Simulation summary

compound & space group & theory & remark & E$_{f}$ [eV per atom] \\
\hline
La$_{2}$AuCuGe$_{2}$ & #187 & PET-OMat-S (machine-learned potential) & - & -0.77 \\
InAlTe2 & R-3m & MACE-MPA-0 (machine-learned potential) & - & -0.32 \\
BaYLiAg & #139 & r²SCAN & - & -0.08 \\
ilmenite-type MnGeO$_{3}$ & - & r²SCAN & - & -1.90 \\
TiCu2Al & Fm-3m & HSE06 & - & -0.30 \\
In3Ga2As4Bi & R3m & HSE06 & doubtful: it includes the strain energy of another functional's geometry & -0.26 \\
Hf2TiSeS5 & P1 & HSE06+D3(BJ) & - & -1.70 \\
LaGaZn & #12 & LDA & - & -0.56 \\
Mn3HgSe2Te2 & P3m1 & r²SCAN & not the ground state & -0.59 \\
CaPdF$_{5}$ & #15 & PBEsol & - & -2.40 \\
SrZr2Pt2 & I4/mmm & MS1 & doubtful: it includes the strain energy of another functional's geometry & -0.86 \\
CaCu$_{2}$Sn$_{2}$ & #12 & r2SCAN+D3(BJ) & - & -0.34 \\
Mn3ReGa4Si4 & I4mm & SOGGA11 & - & -0.19 \\
Mg2NbRh4In & P4/mmm & HSE06 & doubtful: it includes the strain energy of another functional's geometry & -0.77 \\
CaMgLuWO6 & Cm & r2SCAN+D3(BJ) & - & -2.94 \\
TiPtAl$_{5}$ & #123 & MS2 & doubtful: it includes the strain energy of another functional's geometry & -0.53 \\
K$_{2}$TlInBr$_{4}$ & #10 & r2SCAN+SOC & - & -1.48 \\
Ni$_{2}$CuGa & #139 & r²SCAN & - & -0.26 \\
MnNi2Pt9 & P-3m1 & MACE-MPA-0 (machine-learned potential) & - & -0.16 \\
NbMo$_{2}$C & #63 & HSE06 & - & -0.07 \\
In$_{3}$AlN$_{3}$P & #156 & PBEsol & - & -0.16 \\
PbMg$_{2}$SeTe$_{2}$ & #8 & MS2 & doubtful: it includes the strain energy of another functional's geometry & -0.76 \\
VRuPtAu & #47 & LDA & doubtful: it includes the strain energy of another functional's geometry & -0.06 \\
rhombohedral YLi2RbCl6 & No. 148 & HSE06 & - & -2.23 \\